{"formula": "alpha-alumina", "sg": "R-3c", "case": "Mg–vacancy complex (Mg_Al–V_O), net spin 1 μB at charge 0 and 0 μB at charge -1", "xc": "hybrid DFT (HSE06)", "remark": "such energies were too low in their lab check", "Eem^vert (e⁻ capture, initial q = 0) [eV]": 1.88, "E_abs for electron photoemission to the conduction band from q = -1 (vertical) [eV]": 5.10, "vertical emission energy for recombination of a valence band hole with the defect in charge state -1 [eV]": 3.01, "vertical photoionization energy for hole emission from charge state 0 [eV]": 6.24}
{"formula": "interstitial F near the interface of amorphous Al2O3 on amorphous InGaZn4O7", "case": "3.7 Å into the amorphous Al2O3 from interface 1, bonded to 1 Al at charge +1, bonded to 2 Al at charge -1", "xc": "HISS", "remark": "one site in one model; a metastable level in HSE06; includes a wider rearrangement of the stack; involves a charge at which the stack's own anions bond to each other; the defect moves or rebonds away from this site; its depth differs with its charge; the same calculation in HSE06 missed its lab check", "+1/0 trap level above the valence band edge of amorphous InGaZn4O7 [eV]": 1.85}
{"formula": "cubic Y2O3", "sg": "Ia-3", "case": "Al on Y's site next to Hf on Y's site, charge 0, spin 1/2, on the Y site with 6 O at a mean 2.28 Å and the Y site with 6 O at a mean 2.28 Å, about C1 symmetry, nucleus: Y with 6 O at 2.30 to 2.36 Å, 3.77 Å from the atom with the most spin", "xc": "DD-PBE0 on HSE06 geometries", "remark": "hardly checked against measurements for such a metal; the orbital term is left out, and may be large; the isotropic part lacks core polarization", "⁸⁹Y Fermi contact coupling a_iso [MHz]": -34.4, "anisotropic ⁸⁹Y hyperfine parameter b (A∥ = a + 2b) [MHz]": -3.40}
{"formula": "reaction Al(CH3)2(Cp)* → Al(CH3)(Cp)* + CH3* on Al/Cu-terminated θ-CuAl2(101)", "xc": "RPBE//rev-vdW-DF2", "remark": "this method puts whole depositions too far uphill", "reaction energy E_rxn, non-interacting separate adsorbates [eV]": -0.09}
{"formula": "adsorbate-free Ir(111)", "case": "band of the antisymmetric C-H stretch of CH2 bonded to C and Ir (one mode per cell) at the reacting site after the step ZnEt* → Zn* + Et* (earlier: ZnEt2 dissociates at its bond to Et), 1.0 nm² cell", "xc": "r²SCAN+rVV10", "remark": "not checked against measurements; noisy force constants; the product may have lower forms", "absolute IR intensity A per cell (E-field perpendicular to the surface) [km/mol]": 0.0}
{"formula": "zinc oxide", "case": "Al–Cu complex (Al_Zn–Cu_Zn), charge +1, spin 1/2, about Cs symmetry, nucleus: O with 4 Zn at 1.97 to 1.98 Å, 4.98 Å from the atom with the most spin", "xc": "hybrid DFT (HSE06)", "¹⁷O isotropic hyperfine coupling constant [MHz]": -1.16, "axial component of the ¹⁷O hyperfine tensor, (A∥ − A_iso)/2 [MHz]": -0.57, "¹⁷O NQCC [MHz]": -0.31, "asymmetry parameter η": 0.05, "net spin within the atom's Voronoi cell [electrons]": 0.003, "p contribution to the site's PAW-sphere spin magnetisation [electrons]": 0.002}
{"formula": "β-Si3N4(0001) with 6.0 NH2 and 6.0 NH per nm²", "case": "band of the symmetric N-H stretch of NH2 bonded to Hf (one mode per cell) at the reacting site before the step N-Hf(NH2)(NMe2)2* + NH3 → N-Hf(NH2)2(NMe2)* + HNMe2 (earlier: Hf(NMe2)4 binds at N-H and loses NMe2 as HNMe2, then NH3 replaces the grafted group's NMe2 with NH2, releasing HNMe2), 1.5 nm² cell", "xc": "rev-vdW-DF2", "remark": "such values missed their lab check in r2SCAN+rVV10", "harmonic wavenumber [1/cm]": 3370}
{"formula": "amorphous Ga-Zn oxide (Ga:Zn = 1:5)", "case": "O atom (bonded to 1 Ga and 2 Zn; 3.63 Å from the defect) at interstitial H (charge -1; as a hydroxyl; nearest metals Zn at 2.3 Å, Zn at 2.3 Å, Ga at 2.4 Å, Zn at 2.4 Å and Zn at 2.6 Å)", "xc": "LAK on r²SCAN geometries", "remark": "such values missed their lab check; a learned potential made the glass; it may ionize in a larger cell; metals trap two of the electrons, and in HSE06 such forms are almost never as stable as charge +1", "¹⁷O quadrupolar coupling constant C_Q [MHz]": 3.98}
{"formula": "antipolar o-ZrO2 (001) film (Pbca, freestanding, 6 cation layers thick)", "case": "indexed on a 10.1 × 5.3 × 5.1 Å cell, bare, doped with 1 Ge for Zr per 53 Å² cell, dopants in the outermost cation layer", "xc": "r²SCAN+rVV10", "remark": "not checked against measurements", "mean change on doping in the bond vectors of cation layer 1, counted from the face near the dopants [Å]": 0.70, "mean change on doping in the bond vectors of cation layer 2, counted from the face near the dopants [Å]": 0.19, "mean change on doping in the bond vectors of cation layer 3, counted from the face near the dopants [Å]": 0.08, "mean change on doping in the bond vectors of cation layer 4, counted from the face near the dopants [Å]": 0.03, "mean change on doping in the bond vectors of cation layer 5, counted from the face near the dopants [Å]": 0.01, "mean change on doping in the bond vectors of cation layer 6, counted from the face near the dopants [Å]": 0.01}
{"formula": "a-InGaZnO4 at a low density of 4.75 g/cm³", "case": "O atom (bonded to 1 In and 2 Ga; 2.80 Å from the defect) at an O vacancy holding two H (charge 0; as two H on metals; the missing O was bonded to 1 In and 3 Zn; nearest metals Zn at 1.8 Å, In at 1.9 Å, Zn at 2.0 Å, Zn at 3.2 Å and Zn at 3.2 Å)", "xc": "DFT (r2SCAN)", "remark": "such values missed their lab check; a learned potential made the glass; includes a lasting rearrangement of the glass", "¹⁷O quadrupolar coupling constant C_Q [MHz]": 4.92, "electric field gradient asymmetry parameter": 0.60}
{"formula": "breakdown of Rh(CH2CHCH2)(CO)2* into Rh(CH2CHCH2)(CO)* and CO* on an Rh(111) surface carrying a preadsorbed O layer of 7.9 atoms per nm²", "case": "1.01 nm² cell", "xc": "rev-vdW-DF2", "remark": "this method missed its lab check on clean surfaces' barriers; the layer rearranges into a higher form than its reference, and a lower one may exist; the saddle has no imaginary mode on a rigid slab; the search may have missed a lower arrangement of the layer", "transition-state energy relative to the adsorbed reactant [eV]": 0.55}
{"formula": "monolayer MgCl2 on monolayer SnS2 (parallel, AbC AbC stacking)", "case": "sites lettered from the bottom, anions in capitals, strained to a common lattice", "xc": "HSE06 on r²SCAN+rVV10 geometries", "remark": "not checked against measurements", "VBM vs. upper vacuum level (at 0.28 of Γ→M) [eV]": -7.301, "VBM weight on layer 1 from the bottom [%]": 100, "VBM weight on layer 2 from the bottom [%]": 0.00, "CBM at M vs. vacuum (top surface) [eV]": -4.837, "contribution of layer 1 from the bottom to the conduction band minimum [%]": 99, "contribution of layer 2 from the bottom to the conduction band minimum [%]": 1}